Simulation summary

When O substituting for As (O_As) in zinc-blende AlAs (q = -1, with off-site relaxation of the oxygen atom) is calculated with r²SCAN, the oxygen–aluminum separation (2 closest Al atoms neighbouring O or its initial position) is 1.84 angstrom, the longitudinal force constant between O and each of the 2 nearest Al atoms neighboring it or its starting site is 8.1 eV/Å², the 3rd shortest O–Al distance, counting neighbors of O and of its unrelaxed position is 1.98 angstrom, the O–Al stretching force constant for the 3rd nearest Al among the neighbors of O and of its initial site is 1.8 eV/Å², the 4th shortest O···Al contact distance among Al atoms adjacent to O or to its initial position is 3.15 angstrom and the O–Al stretching force constant for the 4th nearest Al among the neighbors of O and of its initial site is 0.5 eV/Å².
When O in an interstitial position (O_i) in cubic AlSb (F-43m, #216) (charge state -2) is calculated with r²SCAN, the nearest-neighbor O–Al distance (3 Al atoms) is 1.85 angstrom, the k_stretch(O–Al) for the 3 nearest Al atoms is 7.9 eV/Å², the nearest-neighbor O–Sb distance (3 Sb atoms) is 3.09 angstrom, the k_stretch(O–Sb) for the 3 nearest Sb atoms is 2.3 eV/Å², the d(O–Al) for the 4th nearest Al atom is 3.28 angstrom and the O–Al stretching force constant for the 4th nearest Al atom is -0.4 eV/Å².
We ran r²SCAN on O in an interstitial position (O_i) in wurtzite AlN (charge state -2) and found that its nearest-neighbor O–Al distance (3 Al atoms) is 1.79 angstrom, its k_stretch(O–Al) for the 3 nearest Al atoms is 11.0 eV/Å², its nearest-neighbor O–N distance (3 N atoms) is 2.33 angstrom, its k_stretch(O–N) for the 3 nearest N atoms is 9.1 eV/Å², its d(O–N) for the 4th–6th nearest N atoms is 2.41 angstrom and its O–N stretching force constant for the 4th to 6th nearest N atoms is 7.3 eV/Å².